With rev-vdW-DF2, we obtain for PH3 adsorbed on NiAl(110) exposing both Al and Ni atoms a nearest surface Ni distance from adsorbate P of 2.18 Å and a length of the P–H bond in the adsorbed state of 1.43 Å.